Formula	Case	Functional	Remark	ΔE (separated reactants → separated products) [eV]	Desorption energy of the volatile product [eV]
ScF3(100) slab at its fivefold-coordinated site	ligand transfer F* + Al(C2H5)3 → C2H5* + AlF(C2H5)2, which hands C2H5 to a top Sc atom (originally bonded to 5 F), 1.62 nm² cell	r2SCAN+rVV10	not checked against measurements; the product has a lower form	1.15	2.28